Calculated properties

* Heusler Co2MnSi (Fm-3m): GGA-PBEsol bulk elastic modulus 246 GPa
* AgInTe2 (P-4m2): GGA-PBEsol bulk elastic modulus 45 GPa; vs lab value: AgInTe2 (chalcopyrite, I-42d): bulk modulus = 29.6 GPa
* Hg4SeTe3 (R3m): PET-MAD-S 1.6+D3(BJ) (machine-learned potential) bulk elastic modulus 42 GPa
* BaHF (F-43m): SevenNet-l3i5 (machine-learned potential) bulk elastic modulus 38 GPa
* antifluorite Mg2Sn (Fm-3m), lattice fixed to that of Mg2Pb: WC bulk elastic modulus 38 GPa; vs lab value: unstrained Mg2Sn (Fm-3m): bulk modulus = 41 GPa
* BeZnS2 (I-42d): SevenNet-0 (machine-learned potential) bulk elastic modulus 76 GPa
* In4AlP5 (R3m): PET-MAD-S 1.6 (machine-learned potential) bulk elastic modulus 67 GPa
* ScNbN2Br2 (P-6m2): MACE-MPA-0 (machine-learned potential) bulk elastic modulus 61 GPa